Calculated properties

Formula  Space group  Theory  B_0 [GPa]
Ga3AlPBi2As  Pmm2  PET-MAD-S 1.6 (machine-learned potential)  54